DFT results

HSE06 on r2SCAN geometries predicts that an O atom (bonded to 1 In, 1 Ga and 1 Zn; 2.93 Å from the defect) at an O vacancy (charge +2; the missing O was bonded to 2 In, 1 Ga and 1 Zn; nearest metals In at 2.3 Å, Zn at 2.4 Å, In at 2.5 Å, Ga at 2.8 Å and Zn at 3.3 Å) in non-crystalline InGaZnO4 (remark: such values missed their lab check; a learned potential made the glass) has a quadrupole coupling C_Q of ¹⁷O of 4.33 MHz.